{"formula": "(101)-oriented alpha-cristobalite SiO2 with 4.9 Q3 Si-OH surface sites per nm²", "case": "band of the O-H stretch of OH bonded to B (one mode per cell) at the reacting site before the step B-O-H* + HfCl4 → B-O-HfCl3* + HCl (earlier: BCl3 binds at O-H and loses Cl as HCl, then H2O replaces the grafted group's Cl with OH, releasing HCl (twice)), 1.6 nm² cell", "xc": "rev-vdW-DF2", "remark": "not checked against measurements", "IR band intensity per simulation cell (electric field along the surface normal) [km/mol]": 39}